Simulation summary

compound  space group  case  theory  remark  result
Al6 Cu1 Pt2  Immm, #71  neutral Pt antisite on the Cu site, 36 atoms/cell  LDA  -  density of states within about 0.4 eV of the Fermi level 0.392 states/eV per atom
Ag4 Sr1  I4/mmm, #139  -  PBEsol  -  volume 22.3 Å³/atom
Cl1 K2 N2  C2/m, #12  -  PBEsol  -  density of states within about 0.2 eV of the Fermi level 0.527 states/eV per atom; shear modulus (Hill average) 10.57 GPa; Young's modulus (Hill average) 26.96 GPa; Poisson's ratio (Hill average) 0.275; longitudinal speed of sound in a polycrystal 4.080 km/s; transverse speed of sound in a polycrystal 2.273 km/s
Mo1 Rh2  Cmcm, #63  neutral Mo antisite on the Rh site (next to 4 Mo and 8 Rh), 36 atoms/cell  r2SCAN  -  mean outward shift of the defect site's first shell of neighbours -0.001 Å; largest shift of a host atom 0.057 Å
Co1 Ni1 Sn1 Zr1  F-43m, #216  Ir incorporated on the Co sublattice, substitution level 1/8  r2SCAN+rVV10  doubtful: a missing or small moment may come from starting with too little spin, or none  density of states within about 0.4 eV of the Fermi level 0.866 states/eV per atom
Co2 Gd2 Pb5 Si1  Amm2, #38  -  PET-OMat-S (machine-learned potential)  -  highest zone-centre vibration of the computed cell 380.9 cm⁻¹
Ta7NbC8  P2/m  neutral C vacancy (site 3 of 4), 32-atom cell, from the pure elements  PBEsol  -  formation energy 0.59 eV
SrAuP  P-6m2  (11-20) surface, 6.4 Å film  HSE06  -  theoretical smallest direct gap 0.487 eV
Co2 Ni3 Pt1  Amm2, #38  (010)-oriented surface, d_slab = 7.7 Å  optPBE-vdW  doubtful: it includes the strain energy of another functional's geometry  surface energy 2.29 J/m2
Y4Pt6ZnPdCd4  Cm  -  r2SCAN  -  volume 20.1 Å³/atom
Al2 Ti1  I4/mmm, #139  neutral Ti vacancy, 27 atoms/cell  PBEsol  -  density of states within about 0.4 eV of the Fermi level 0.674 states/eV per atom
As1 Mg2 Ni3  R-3m, #166  neutral Ni vacancy, 24 atoms/cell  HSE06  -  density of states within about 0.4 eV of the Fermi level 0.349 states/eV per atom